First-principles data

When ZnGa2GeN4 (I-42m, No. 121) (on the lattice of ZnAl2GeN4) is calculated with r2SCAN, the average nearest-neighbor distance is 1.880 Å and the average nearest-neighbor distance at the 4-coordinate Ga site is 1.920 Å.